DFT-r2SCAN run on Sr2Cu3TaO6 [P63/mcm] finished: total magnetic moment per atom = 0.00 μB per atom
DFT-HSE06 run on Na3VO4 [Pmn21] finished: calculated smallest direct gap = 5.82 eV
the study of adsorption in the RPA (on RPBE's orbitals and structures) run on YIr3B [Pm-3m], (111) surface finished: RPA energy of atop CO relative to its most stable non-atop site = 0.02 eV
DFT-r2SCAN run on intermetallic Sc4Ir3Hg3 [P4/mmm] finished: density ρ = 11.94 g/cm³, decomposition energy (negative if stable) = 14 meV atom⁻¹, E_coh per atom = 4.66 eV atom⁻¹, density of states at the Fermi energy = 0.27 per eV per atom